- Br₂Cl₄InLiNa₂ in P1, triclinic, +0.8% strain applied along the [100] axis: DFT-PBEsol lowest ω_opt(Γ) (< 0 if imaginary) 50.95 cm-1, average ε_∞ 2.896, long-wavelength refractive index n_∞ averaged over polarisation directions 1.702
- Ag₂SSiSrTe₃ in Cm, monoclinic: MACE-MPA-0 (machine-learned potential) lowest ω_opt(Γ) (< 0 if imaginary) 27.83 cm-1
- I₂O₂Sn₃ in C2/m, monoclinic: rVV10 lowest ω_opt(Γ) (< 0 if imaginary) -145.8 cm-1
- Nb4WCN4 in P-6m2: DFT-PBEsol lowest ω_opt(Γ) (< 0 if imaginary) 96.84 cm-1, phonon-limited in-plane resistivity ρ_ab at 300 K 21.57 μΩ-cm, phonon resistivity ρ_ph parallel to c at T = 300 K 370.2 μΩ-cm, EPC constant λ 0.212, 300 K electron mean free path 8.567 nm